With LDA, we obtain for Ge₈Si₇C (Cm, monoclinic) an average volume per atom of 19.5 Å^3/atom. Calculations on Fe3Zn6Al4 (P63/mmc) with PBE yield an average volume per atom of 14.4 Å^3/atom. With r2SCAN, we obtain for Hf₂CaSrO₆ (P4/mmm, tetragonal) an average volume per atom of 13.8 Å^3/atom. With PBEsol, we obtain for ReNi4 (I4/m) (remark: without LO-TO splitting) a highest Γ-point phonon frequency of 285 cm⁻¹. With r2SCAN+rVV10, we obtain for CrSi₂ (I4/mmm, tetragonal) (remark: doubtful) a mean density of states in a window of roughly ±0.2 eV centred on E_F of 0.057 states/eV per atom. Calculations on VTaN₂ (P6̄m2, hexagonal) (-1.2% (101̄0) biaxial strain) with PBEsol (remark: doubtful) yield a mean density of states in a window of roughly ±0.2 eV centred on E_F of 0.100 states/eV per atom. Calculations on TaZrTe₄ (P3̄m1, trigonal) (under uniaxial strain of +0.75% in the [112̄0] direction) with LDA yield a mean density of states in a window of roughly ±0.2 eV centred on E_F of 0.544 states/eV per atom, an E_strain of 0.358 meV/atom and an applied uniaxial stress (σ > 0 for tension) of 0.668 GPa. Calculations on a sheet of MoSe₂ with PBEsol yield an electron affinity χ of 3.79 eV. With LDA, we obtain for cubic MgNaF₃ (remark: doubtful: it includes the strain energy of another functional's geometry) an energy relative to the Pnma phase of 55.91 meV/atom. With PBEsol, we obtain for WSb₂ (Fdd2, orthorhombic) a mean density of states in a window of roughly ±0.4 eV centred on E_F of 0.622 states/eV per atom. With SevenNet-0 (machine-learned potential), we obtain for Zn2In3AlO8 (R-3m) a Hill-averaged shear modulus G_H of 55.56 GPa, a Young's modulus (Voigt–Reuss–Hill average) of 147.8 GPa, a second-order elastic constant C11 of 224.9 GPa, a second-order elastic constant C12 of 111.2 GPa, a second-order elastic constant C13 of 98.94 GPa and a second-order elastic constant C33 of 239.6 GPa. Calculations on Sn2GeSiO8 (Cmm2) (+3% biaxial strain in the (010) plane, other dimensions held) with PBE yield a calculated lowest direct bandgap of 0.509 eV. Calculations on Ca4NSbBr2 (I-4m2) (at 3 GPa) with PBEsol yield a CBM effective mass of 0.37 mₑ. With SevenNet-l3i5 (machine-learned potential), we obtain for BeCd₂SSe₂ (I4̄m2, tetragonal) a softest optical mode frequency at q = 0 (negative if unstable) of 43.83 cm⁻¹. With AM05, we obtain for TaZr₃C₄ (Pm3̄m, cubic) an average volume per atom of 12.2 Å^3/atom. With PET-OMat-S (machine-learned potential), we obtain for CoAgCu (P3m1) a second-order elastic constant C44 of 36.50 GPa, a Poisson's ratio ν_H in the Hill approximation of 0.346, a polycrystalline longitudinal elastic wave velocity v_l of 4.490 km s⁻¹, a shear sound speed (polycrystalline) of 2.179 km s⁻¹ and a Debye temperature from elastic constants of 305.1 K. Calculations on ZrSiC₂ (P3m1, trigonal) with PBE0@PBE yield a calculated band gap of 2.53 eV. With PBE, we obtain for AlPt₂Ti₂P (R3m, rhombohedral) a lattice parameter a of 4.189 Å, a unit-cell edge length c of 20.64 Å, a theoretical density of 8.638 g cm⁻³ and an average nearest-neighbour interatomic distance of 2.550 Å. With PBE0@PBE, we obtain for BiSbSeTe₂ (R3m, rhombohedral) a calculated band gap of 0.24 eV. With PBEsol, we obtain for Cd₂Li₂NAs (R3m, rhombohedral) (at 10 gigapascals) a calculated band gap of 0.00 eV. Calculations on Sn4Se5S3 (Cm) (+4.5% uniaxial strain along [001], other dimensions held) with LDA (remark: doubtful) yield a CBM effective mass of 0.41 mₑ. With rev-vdW-DF2, we obtain for SnGe₄S₃Te₂ (R3m, rhombohedral) (under uniaxial strain of -3% in the [11̄00] direction) an E_strain of 4.421 meV/atom and an applied uniaxial stress (σ > 0 for tension) of -1.951 GPa. Calculations on GeSc₂Se₂Te₂ (I4̄m2, tetragonal) (+3% [100] uniaxial strain, lateral dimensions fixed) with PBEsol yield an E_strain of 9.018 meV/atom and an applied uniaxial stress (σ > 0 for tension) of 3.620 GPa. With GW (G₀W₀@PBE), we obtain for NbTaLi₂O₆ (R3, rhombohedral) a calculated band gap of 5.04 eV. Calculations on Al₂BiLaO₆ (P4₂/mcm, tetragonal) with LAK (remark: doubtful: it includes the strain energy of another functional's geometry) yield an E − E(I4̄2m ordering) of 2.488 meV/atom. With PET-OMat-S (machine-learned potential), we obtain for AlGa₄In₃As₈ (Pm, monoclinic) an average volume per atom of 25.9 Å^3/atom. Calculations on ZnCdSSe (P3m1, trigonal) (-1.5% (0001) biaxial strain) with Stillinger-Weber (force field) (remark: without LO-TO splitting) yield a highest Γ-point phonon frequency of 434 cm⁻¹. Calculations on Tl2Na2PBr (P4mm) with PBEsol (remark: doubtful: the gap is so narrow that the bands may be inverted) yield a hole conductivity effective mass (directional harmonic mean) of 0.560 mₑ. With PBEsol, we obtain for Zr₃NbO₈ (P4̄m2, tetragonal) (at 3 gigapascals) an average volume per atom of 10.7 Å^3/atom. Calculations on BiTlCa (F4̄3m, cubic) with PET-MAD-S 1.6 (machine-learned potential) yield a softest optical mode frequency at q = 0 (negative if unstable) of 60.63 cm⁻¹. With MS2, we obtain for SnSi₄C₅ (I4̄, tetragonal) a hole conductivity effective mass (directional harmonic mean) of 0.492 mₑ. With GFN1-xTB (tight binding), we obtain for SiSn (F-43m) an energy relative to the P3̄m1 phase of 131.5 meV/atom.